First-principles data

Task: estimate the HSE12 result for Ga4CuAg (P4/mmm).
Answer: density of states within about 0.4 eV of the Fermi level 0.237 states/eV per atom

Task: estimate the DFT-PBEsol result for Y2GaSnGe (Cm).
Answer: density of states within about 0.4 eV of the Fermi level 0.499 states/eV per atom, shear modulus (Hill average) 36.71 GPa, Young's modulus (Hill average) 94.72 GPa, energy of mixing from Y2GaGe2 and Y2GaSn2 in the Immm structure 19.85 meV/atom, Poisson's ratio (Hill average) 0.290 and longitudinal speed of sound in a polycrystal 4.409 km/s